DFT results

Mg6PbO8 (Fm-3m, #225); DFT-PBEsol; GH 85.74 GPa; VRH Young's modulus 209.9 GPa; C11 208.1 GPa; C12 86.34 GPa; C44 107.8 GPa
YScAu2Sn2 (P3m1, #156); PET-MAD-S 1.6 (machine-learned potential); GH 41.88 GPa; VRH Young's modulus 107.4 GPa; C11 155.4 GPa; C12 87.95 GPa; C13 39.98 GPa; C33 116.7 GPa